First-principles data

protonation of adsorbed acac by NH3* to form Hacac* and NH2* on Rh(211), Hacac: acetylacetone (enol), acac: acetylacetonate; harmonic transition-state theory on optB88-vdW//rev-vdW-DF2 (remark: the same calculation in rev-vdW-DF2 missed its lab check on barriers; a lower minimum lies just before the saddle); 200 °C forward rate constant per site at unit coverages, log10(k/s⁻¹): 2.1; 300 °C forward rate constant per site at unit coverages, log10(k/s⁻¹): 3.7; 400 °C forward rate constant per site at unit coverages, log10(k/s⁻¹): 4.8
the reaction chain-C6* → CCCCC* + C* on Mo(110), chain-C6: a chain of bare carbon atoms; harmonic transition-state theory on rev-vdW-DF2 (remark: this method missed its lab check on barriers); log10 of the forward rate coefficient in s⁻¹ at 200 °C: -2.0; log10 of the forward rate coefficient in s⁻¹ at 300 °C: 0.8; log10 of the forward rate coefficient in s⁻¹ at 400 °C: 2.7; base-10 logarithm of the per-site reverse rate constant in s⁻¹ at 300 °C and unit coverages: 0.0
the reaction SiH(CH3)3* → SiH(CH3)2* + CH3* on Ru(0001) precovered with 11.8 Si per nm², 1.02 nm² cell; harmonic transition-state theory on r2SCAN+rVV10//rev-vdW-DF2 (remark: the same calculation in rev-vdW-DF2 missed its lab check on clean surfaces' barriers; the surface itself rearranges; the layer rearranges into a lower form than its reference; the barrier may be too high, as the path starts above the reactants' lowest state; counts from the reactant's rearranged layer; the top may be too high, as its layer is in a higher form than the reactant's; may be too fast, as any rise to the separated fragments isn't counted); log10 of the forward rate coefficient in s⁻¹ at 200 °C: -2.1; log10 of the forward rate coefficient in s⁻¹ at 300 °C: 0.3; log10 of the forward rate coefficient in s⁻¹ at 400 °C: 1.9
reaction Me-amd* + O* → CH3NC(CH3)NCH2* + OH* on Ir(111), Me-amd: N,N'-dimethylacetamidinate; harmonic transition-state theory on RPBE//rev-vdW-DF2; 200 °C forward rate constant per site at unit coverages, log10(k/s⁻¹): -1.0; 300 °C forward rate constant per site at unit coverages, log10(k/s⁻¹): 1.3; 400 °C forward rate constant per site at unit coverages, log10(k/s⁻¹): 3.0; base-10 logarithm of the per-site reverse rate constant in s⁻¹ at 300 °C and unit coverages: 1.9